First-principles data

slab model of the orthorhombic Pca21 Hf0.5Zr0.5O2 (100) surface (free-standing, 6 cation layers), polar axis c, Hf and Zr in alternate planes, 1×2 cell, bare, doped with 2 N for O and 1 O vacancy per 51 Å² cell, dopants in the outermost cation layer at the face with the lower vacuum level before doping by r2SCAN+rVV10 (remark: this method missed its lab check; the doped film is only metastable; the doped film is only metastable with the dopants in the middle) => dopant E_seg vs. mid-film position (favorable if negative) -0.375 eV per N
a free-standing (100) film of 6 cation layers cut from polar orthorhombic (Pca21) HfO2, polar axis c, 1×2 cell, bare, doped with 2 N for O and 1 O vacancy per 51 Å² cell, dopants in the outermost cation layer by PBEsol on r2SCAN+rVV10 geometries (remark: the same calculation in r2SCAN+rVV10 missed its lab check; the doped film is only metastable; the doped film is only metastable with the dopants in the middle) => dopant E_seg vs. mid-film position (favorable if negative) -0.473 eV per N
slab model of the orthorhombic Pca21 ZrO2 (100) surface (free-standing, 6 cation layers), polar axis c, 1×2 cell, bare, doped with 2 N for O and 1 O vacancy per 51 Å² cell, dopants in the outermost cation layer by PBEsol on r2SCAN+rVV10 geometries (remark: the same calculation in r2SCAN+rVV10 missed its lab check; the doped film is only metastable; the doped film is only metastable with the dopants in the middle) => dopant E_seg vs. mid-film position (favorable if negative) -0.306 eV per N